{"compound": "ordered Zr₀.₂₅Ti₀.₇₅N", "space_group": "I4/mmm", "method": "DFT-PBEsol", "electronic density of states near the Fermi level (within about 0.2 eV) [states/eV per atom]": 0.407}
{"compound": "Zr5Te6", "space_group": "P-3m1", "system": "P substituting for Te (site 3 of 3), 1 in 18", "method": "OFR2", "remark": "doubtful: it includes the strain energy of another functional's geometry", "ΔE_sub [eV]": 0.0}
{"compound": "Cu₂ZnO₃", "space_group": "Pmmn", "method": "DFT-PBEsol", "electronic density of states near the Fermi level (within about 0.4 eV) [states/eV per atom]": 0.341}
{"compound": "ordered Sr₀.₅Ca₀.₅ZnSn", "space_group": "P3m1", "system": "Sc_Sr, 1 in 4", "method": "DFT-PBEsol", "electronic density of states near the Fermi level (within about 0.4 eV) [states/eV per atom]": 0.284}
{"compound": "Ba₃Fe₂InO₉", "space_group": "P-3m1", "system": "Ga_Fe, 1 in 4", "method": "DFT-r2SCAN", "electronic density of states near the Fermi level (within about 0.4 eV) [states/eV per atom]": 0.329, "spin polarization near EF [%]": -19.88, "total magnetization of the cell [μB]": 9.796, "maximum local spin moment [μB]": 2.800}
{"compound": "Rb3NaBe2F8", "space_group": "P-3m1", "system": "Li substituting for Be, 12.5% Li", "method": "TASK", "total magnetization of the cell [μB]": 1.007, "maximum local spin moment [μB]": 0.546}
{"compound": "ε-Cu3Sn", "space_group": "Pmmn", "system": "(001) surface, 4.8 Å film", "method": "DFT-r2SCAN", "average nearest-neighbor distance [Å]": 2.546, "extent of the slab's atomic coordinates along the surface normal [Å]": 3.107, "shortest interatomic distance d_min [Å]": 2.506}
{"compound": "WSSe", "space_group": "Pmma", "system": "sheet, 1 layer", "method": "HSE06+D3(BJ)", "remark": "doubtful: it includes the strain energy of another functional's geometry", "formation energy from the elements [eV per atom]": -0.7}
{"compound": "MnNi₃Sn₈", "space_group": "P422", "method": "DFT-r2SCAN", "crystal density [g/cm3]": 8.400, "average nearest-neighbor distance [Å]": 2.748, "lattice parameter along the a axis [Å]": 6.480, "lattice constant c [Å]": 5.558, "average distance between Ni and its 10 nearest neighbours [Å]": 2.773, "average distance between Mn and its 10 nearest neighbours [Å]": 2.826}
{"compound": "Cs4KH5", "space_group": "R-3m", "system": "(11-20) surface, 8.6 Å film", "method": "N12-SX", "IP [eV]": 3.4}
{"compound": "SrAg₂S₂", "space_group": "P-3m1", "system": "(0001) surface plane, 6.9 Å film", "method": "DFT-PBEsol", "surface energy per unit area [J m⁻²]": 0.4}
{"compound": "orthorhombic Cu₂GeSe₃", "space_group": "Imm2", "system": "Co_Cu, 10% Co", "method": "DFT-r2SCAN", "lattice parameter along the a axis [Å]": 4.027, "b-axis lattice constant [Å]": 11.72, "lattice constant c [Å]": 5.504, "average distance from the dopant site to its 4 nearest neighbors [Å]": 2.387, "change in average atomic volume [%]": 0.364}